Calculated properties

[r²SCAN] InGaZnO₄ in a low-density amorphous state at 4.75 g/cm³, O atom (bonded to 1 In, 1 Ga and 1 Zn; to 1 In, 1 Ga and 2 Zn without the defect; 2.69 Å from the defect) at interstitial H (charge +1; as a hydroxyl; nearest metals Ga at 2.4 Å, In at 2.7 Å, Zn at 2.9 Å, In at 2.9 Å and Zn at 3.2 Å) (remark: such values missed their lab check; a learned potential made the glass): NQCC C_Q for ¹⁷O = -3.77 MHz, quadrupolar asymmetry parameter ηQ = 0.69